When Cu2GaS2Br (No. 119) (gap: HSE06, wavelength: 589, thickness: 500) is calculated with PBE with spin-orbit coupling, by independent particles and with the shift to HSE06's gap, where absorption reaches 1 per μm, the E(α = 1 μm⁻¹) with SOC is 1.67 eV.
When Mg3Be2Te5 (No. 36) (gap: HSE06, wavelength: 589, thickness: 500) is calculated with PBE with spin-orbit coupling, by independent particles and with the shift to HSE06's gap, where absorption reaches 1 per μm (remark: by direct transitions alone, 0.17 eV above the indirect gap), the E(α = 1 μm⁻¹) with SOC is 3.35 eV.